DFT results

compound; case; functional; remark; band position (harmonic approximation) [cm-1]
a-InGaZnO4 terminated by OH at an areal density of 6.9 nm⁻²; "band of the bend of OH bonded to two Zn (the lower in wavenumber of 2 such; one mode per cell) at the reacting site after the step O-H* + O-SiH2(NEt2)* → (O)2SiH2* + HNEt2 (earlier: SiH2(NEt2)2 binds at O-H and loses NEt2 as HNEt2), 1.2 nm² supercell"; rev-vdW-DF2; "such values missed their lab check in r2SCAN+rVV10; one small patch, and a learned potential made the glass; the product may have lower forms"; 577